Calculated properties

Crystal  Symmetry  System  Method  Result
MgNi2In  P4/mmm  Vac_Ni^{×}, supercell size: 32 atoms, reference: pure elements  DFT (r2SCAN)  formation enthalpy 0.10 eV
Al5P3As2  Cm  (0 1 0) slab, 7.8 Å thick layer  PBEsol+D3(BJ)  VBM depth below vacuum 5.59 eV
RbAg3Te2  C2/m  -  DFT (r2SCAN)  calculated energy band gap 1.94 eV
Bi3S4  R-3m  sheet, 2 layers  rVV10  cleavage energy 0.36 J m-2